compound	case	functional	remark	result
amorphous Zr₄₁Si₁₁N₄₈ with one added Rh atom	largest interstitial voids as initial sites, relaxed, arithmetic mean over sites	r2SCAN	not checked against measurements; a learned potential made the glass	formation energy with μ_Rh = E(bulk Rh) -0.21 eV
bare Mo(110)	inhibitor layer of acetic acid (bound by AcOH → C2H3O* + O* + ½ H2), 1.54 nm² cell	optB88-vdW//r²SCAN+rVV10	r2SCAN+rVV10 missed its lab check on layers' densities and losses; the first product reacted further	coverage at saturation, defined by site exhaustion or by further molecules gaining over 1.7 eV less than the first 3.9 molecules per nm²
WI₄ on Si-terminated tetragonal WSi₂(112)	-	rev-vdW-DF2	the surface itself rearranges; some starts fell apart, so it may be short-lived	vibrational zero-point energy change accompanying adsorption 0.01 eV; net Bader charge of the adsorbate -0.80 e; work function change upon adsorption at one adsorbate per 1.24 nm² 0.12 eV; highest adsorbate normal-mode frequency (harmonic approximation) 166 cm-1
amorphous mixed oxide of indium, gallium and zinc in the atomic proportions 2:1:2	O atom (neighbours Zn at 1.90 Å (which has 4 O), Zn at 1.94 Å (4 O), In at 2.08 Å (4 O); 3.11 Å from the defect) at an O vacancy (charge +1; the missing O was bonded to 3 In; nearest metals In at 2.1 Å, In at 2.2 Å, In at 2.6 Å, In at 3.3 Å and Zn at 3.5 Å)	r2SCAN	not checked against measurements; a learned potential made the glass; this form is never the stable one in HSE06	isotropic ¹⁷O hyperfine constant a_iso -47.7 MHz; ¹⁷O hyperfine tensor eigenvalue closest to zero -38.1 MHz; ¹⁷O hyperfine tensor eigenvalue of second-largest magnitude -38.2 MHz; ¹⁷O hyperfine principal value (largest in magnitude) -66.9 MHz
the gas-phase dissociative electron attachment e⁻ + Co(CO)(NO)(NCMe) → Co(CO)(NO)⁻ + MeCN	NCMe: acetonitrile	r²SCAN-D4//ωB97X-D3(BJ)	not checked against measurements	thermochemical threshold at 0 K -0.14 eV
amorphous mixed oxide of indium, gallium and zinc in the atomic proportions 3:1:2	O atom (bonded to 3 In at 2.04 to 2.19 Å), sample 7, generated by quenching, no defect introduced	r²SCAN with semicore states	such values missed their lab check; a learned potential made the glass	¹⁷O quadrupolar coupling constant C_Q 2.52 MHz
wurtzite GaN co-doped with Zn (12.5% of cation sites) and W (4.17% of cation sites)	fully relaxed, single Ga₄₀Zn₆W₂N₄₈ SQS, single domain	HSE06	the same calculation in r2SCAN+rVV10 missed its lab check	piezoelectric charge coefficient (d33) 2.8 pm/V; piezoelectric charge coefficient (d31) -1.4 pm/V; piezoelectric charge coefficient (d15) -2.6 pm/V; piezoelectric strain coefficient d33,f of a laterally clamped film, along c 2.05 pm/V
a shorted capacitor of tetragonal (P4mm) KNbO3 (001) between TiN(001) electrodes	17 cation planes thick, ending in KO, rock-salt TiN strained to fit the film, abrupt single-domain model, polarity named as it started, planes counted from the interface that the polarization points away from	r²SCAN+rVV10	not checked against measurements; the electrode is strained by up to 6.0%; the film lost most of its polarization as it relaxed	local cation–anion polar displacement normal to the interface at cation plane 1 0.38 Å; local cation–anion polar displacement normal to the interface at cation plane 2 0.19 Å; local cation–anion polar displacement normal to the interface at cation plane 3 0.13 Å; local cation–anion polar displacement normal to the interface at cation plane 4 0.17 Å; local cation–anion polar displacement normal to the interface at cation plane 5 0.10 Å; local cation–anion polar displacement normal to the interface at cation plane 6 0.14 Å
amorphous Al2O3 with 7.2 OH per nm²	reaction C5H7O2* + H* → Hacac at a full inhibitor layer of acetylacetone (enol) (bound by Hacac + OH* → C5H7O2* + H2O; 3.6 per nm²), 1.11 nm² cell	transition-state theory on HSE06-D3(BJ)//r²SCAN+rVV10	r2SCAN+rVV10 missed its lab check on layers' densities and losses; one patch of a glass that a learned potential made; the slab has a lower form	Arrhenius activation energy of the forward reaction at 250 °C 0.96 eV; log10(kf/s⁻¹) at 250 °C 4.0; log10(k_−1/s⁻¹) for the reverse step at 250 °C 7.4
dried a-SiO₂ with strained, exposed Si sites and 1.4 free OH/nm²	reaction PH3 → PH2* + H* (opening one of the surface's Si-O bonds), 1.45 nm² surface unit cell	optB88-vdW//r²SCAN+rVV10	r2SCAN+rVV10 missed its lab check on barriers; one patch of a glass that a learned potential made; the slab has a lower form	transition-state energy relative to the adsorbed state 1.03 eV; apparent activation energy relative to the separated reactants 0.35 eV
non-crystalline Si₃N₄ with 4.3 surface NH₂ and 4.3 surface NH per square nanometer	reaction C6H5S* + H2 → PhSH + H* at a full inhibitor layer of benzenethiol (bound by PhSH + NH2* → C6H5S* + NH3; 3.4 per nm²), supercell area 1.16 nm², p_gas = 10 Pa	transition-state theory on HSE06-D3(BJ)//r²SCAN+rVV10	r2SCAN+rVV10 missed its lab check on layers' densities and losses; its edge-sharing tetrahedra may be unusually reactive; one patch of a glass that a learned potential made; the slab has a lower form	Arrhenius activation energy of the reaction from the adsorbed state at 250 °C 2.23 eV; log10 of the forward rate constant from the adsorbed state (s⁻¹) at 250 °C -11.0; log10(k_−1/s⁻¹) for the reverse step at 250 °C -5.3; Ea for desorption of the gaseous product (Arrhenius, 250 °C) 0.75 eV; log10 of the rate coefficient for desorption of the gaseous product in s⁻¹ at 250 °C 9.6; base-10 logarithm of the reactive sticking coefficient, 250 °C -23.7
gas-phase silylation Al(CH3CH(CH3)O)(CH3)2 + SiH4 → Al(CH3CH(CH3)O)(SiH3)(CH3) + CH4	-	PBE0-D3(BJ)//ωB97X-D3(BJ)	not checked against measurements	enthalpy barrier at 298 K with respect to the free reactants on the singlet potential energy surface 122.5 kJ mol⁻¹